First-principles data

With hybrid DFT (HSE06), we obtain for Mg4SnSiO8 [C2/m] a lattice constant a of 10.29 Å, a lattice constant b of 5.903 Å and a lattice constant c of 5.947 Å. Calculations on the point defect Li_Al (8-fold site) in Al₃Pd₅ [Pbam, no. 55] (sublattice concentration 1/12) with DFT (r2SCAN) yield a lattice constant a of 5.367 Å, a lattice constant b of 10.50 Å, a lattice constant c of 4.026 Å, a mean distance from the doped site to its 8 nearest neighbours of 2.566 Å and a change in volume per atom of -0.779 %.